Computed values

clean 2×1-reconstructed Si(001) surface, band of the Si-H stretch of SiH bonded to three Si (one mode per cell) at the reacting site after the step PH3(g) → PH2* + H* (at the two atoms of one dimer (bare Si and bare Si)), cell area 2.4 nm²
functional: DFT-PBEsol
remark: not checked against measurements; the product may have lower forms; rough, from few k-points
in-plane IR intensity per cell (x + y): 18 km/mol

amorphous SiO2 surface with 4.1 OH groups per nm², band of the bend of OH bonded to Si (mixed with the motion of the slab's own bonds; Si-O stretch of OH bonded to Si; one mode per cell) at the reacting site after the step O-H* + SiH2I2 → O-SiH2I* + HI, cell area 1.5 nm²
functional: rev-vdW-DF2
remark: not checked against measurements; one small patch, and a learned potential made the glass; the product may have lower forms
IR intensity per cell with the field normal to the surface: 0.9 km/mol

β-Si3N4(0001) with surface densities of 6.0 nm⁻² for NH2 and 6.0 nm⁻² for NH, band of the rock of CH3 bonded to C (the higher in wavenumber of 2 such; 2 modes per cell) at the reacting site after the step N-H* + Hf(MeCp)2Me(OMe) → N-Hf(MeCp)2(OMe)* + CH4, cell area 1.5 nm²
functional: DFT-PBEsol
remark: not checked against measurements; the product may have lower forms; rough, from few k-points
in-plane IR intensity per cell (x + y): 8.9 km/mol

Si0.5Ge0.5(100), with OH on each dimer's Si and H on its Ge, on alternate sides of the row, band of the Ge-H stretch of GeH bonded to two Ge and Si (mixed with the Ge-H stretch of GeH bonded to Ge and two Si; one mode per cell), cell area 1.2 nm²
functional: rev-vdW-DF2
remark: not checked against measurements; one random arrangement of the alloy
IR intensity per cell with the field normal to the surface: 63 km/mol

hydroxylated monoclinic HfO2(-111), with 2.3 terminal OH and 2.3 bridging OH per nm², band of the torsion of OH bonded to Hf (the lower in wavenumber of 2 such; one mode per cell) at the reacting site after the step O-H* + HfI4 → O-HfI3* + HI, 1.3 nm² cell
functional: r2SCAN+rVV10
remark: not checked against measurements; the product may have lower forms; less sure, as it couples to atoms that were held
IR intensity per cell with the field normal to the surface: 4.0 km/mol

Ge(100)-(2×1), with one OH and one H on each dimer, and every OH on the same side of the row, band of the bend of OH bonded to Ge (2 modes per cell) at the reacting site before the step O-H* + Hf(NMe2)4 → O-Hf(NMe2)3* + HNMe2, 1.3 nm² cell
functional: r2SCAN+rVV10
remark: not checked against measurements; this method's intensities are noisy on Si and Ge, and weak ones by twofold or more
IR intensity per cell with the field normal to the surface: 68 km/mol

hydroxylated α-Al2O3(0001) with a bridging OH density of 15.3 nm⁻², band of the antisymmetric Mo-F stretch of F bonded to Mo (mixed with the bend of OH bonded to two Al; the lower in wavenumber of 2 such; one mode per cell) at the reacting site after the step O-H* + MoF6 → O-MoF5* + HF, cell area 1.4 nm²
functional: rev-vdW-DF2
remark: not checked against measurements; the product may have lower forms; less sure, as it couples to atoms that were held
IR intensity per cell with the field normal to the surface: 0.0 km/mol